We ran DFT-PBEsol on a sheet of InGaSe2 (+1% biaxial strain in its plane) and found that its lowest q = 0 optical phonon frequency ν_opt (minus sign if imaginary) is 44.33 cm^-1.
We ran PBEsol+SOC on gray tin (tin) and found that its density of states N(E) averaged over approximately E_F ± 0.2 eV is 0.070 states/eV per atom.
We ran DFT-PBEsol on C3 Sn2 Zn2 in R3m, No. 160 and found that its volume is 14.3 Å^3/atom.
We ran SevenNet-0 (machine-learned potential) on K2PbSnF6 in P4/mmm and found that its lowest q = 0 optical phonon frequency ν_opt (minus sign if imaginary) is -150.2 cm^-1.
When Mg4SnGeSi2N8 in P1 (-2% uniaxial strain along [001]) is calculated with HSE06+D3(BJ), the calculated direct band gap is 4.280 eV.
When K1 La1 O6 Sn2 in P4/mmm, No. 123 (relaxed from the Cm phase) is calculated with PBE0@PBE, the calculated energy band gap is 3.93 eV.
When As6 Au1 Ga3 In2 in P3m1, No. 156 is calculated with PET-OMAD-S (machine-learned potential), the lowest q = 0 optical phonon frequency ν_opt (minus sign if imaginary) is 22.23 cm^-1.
We ran DFT-PBEsol on Co1 Ni1 O6 Ti2 in R3, No. 146 (+1% uniaxial deformation along [0001]) and found that its average lateral strain is -0.262 %.
When Al1 Ga1 In2 O6 in Cm, No. 8 ((001) plane strained biaxially by +3%, remaining dimensions unchanged) is calculated with DFT (LDA), the calculated direct band gap is 0.939 eV.
When C2 Si1 Ti1 in R3m, No. 160 is calculated with DFT (LDA) (remark: doubtful: it includes the strain energy of another functional's geometry), the E_form is -0.05 eV per atom.
We ran PBE+D3(BJ) on 1T-nickel ditelluride in P-3m1, No. 164 ((0001) plane strained biaxially by +2%, remaining dimensions unchanged) and found that its avg. NN distance r_NN is 2.603 Å, its smallest first-neighbour distance of tellurium is 2.603 Å and its largest Te–ligand distance in the first coordination shell is 2.603 Å.
When Al4 Mg1 O8 Zn1 in F-43m, No. 216 is calculated with SevenNet-l3i5 (machine-learned potential) (remark: without LO-TO splitting), the top zone-centre optical mode is 739 cm^-1.
When Ga1 In3 S2 Se2 in P3m1, No. 156 (-3% equibiaxial strain in (0001)) is calculated with PBE+D3(BJ), the directional harmonic mean hole mass ⟨1/m_h*⟩⁻¹ is 0.314 m_e, the strain energy per atom is 14.79 meV/atom and the mean biaxial stress (tension positive) is -3.060 GPa.
We ran HSE06@PBE on Ca4 O1 P1 Sb1 in I4mm, No. 107 (+1.6% equibiaxial strain in (001)) and found that its calculated direct band gap is 2.241 eV.
When B1 In1 P1 Sb1 in R3m, No. 160 is calculated with DFT-r2SCAN, the transverse sound velocity v_t of the polycrystalline aggregate is 3.052 km s⁻¹ and the Debye characteristic temperature from elastic data is 359.9 K.
When Cu2 Fe1 Si1 Te4 in Fmm2, No. 42 ((001) plane strained biaxially by +1.6%, remaining dimensions unchanged) is calculated with SevenNet-0 (machine-learned potential), the strain energy per atom is 4.647 meV/atom and the mean biaxial stress (tension positive) is 1.722 GPa.
We ran DFT-PBE on Cd5 S1 Se2 Te2 in R3m, No. 160 (-3% equibiaxial strain in (0001)) and found that its strain energy per atom is 14.29 meV/atom and its mean biaxial stress (tension positive) is -2.321 GPa.
When AuIn2 in Fm-3m is calculated with PET-OMat-S (machine-learned potential), the shear modulus (VRH average) is 23.04 GPa, the aggregate Young's modulus Y (VRH) is 59.79 GPa, the elastic tensor component C11 is 74.91 GPa, the elastic tensor component C12 is 36.34 GPa, the elastic tensor component C44 is 25.95 GPa and the ν_VRH is 0.297.
We ran DFT-r2SCAN on Al3 As2 Sb1 in I-4m2, No. 119 (-0.75% uniaxial deformation along [001]) and found that its volume is 24.9 Å^3/atom.
When Mo2Ga3 in P4/m is calculated with DFT-PBE, the volume is 15.5 Å^3/atom.
When C4 Mo2 Si1 Ti1 in P3m1, No. 156 (P3m1 ordering, 20% unlike pairs) is calculated with DFT-PBEsol, the density of states N(E) averaged over approximately E_F ± 0.4 eV is 0.281 states/eV per atom.
When Au4 Sb1 Sn1 in R3, No. 146 (at p = 2 GPa) is calculated with DFT-PBE, the density of states N(E) averaged over approximately E_F ± 0.2 eV is 0.375 states/eV per atom.
When Al1 Cu1 in P-6m2, No. 187 is calculated with vdW-DF2, the lowest q = 0 optical phonon frequency ν_opt (minus sign if imaginary) is 158.9 cm^-1.
When Nb1 Si4 Ti3 in Pmmm, No. 47 (-0.75% equibiaxial strain in (100)) is calculated with PET-MAD-S 1.6 (machine-learned potential), the volume is 14.7 Å^3/atom.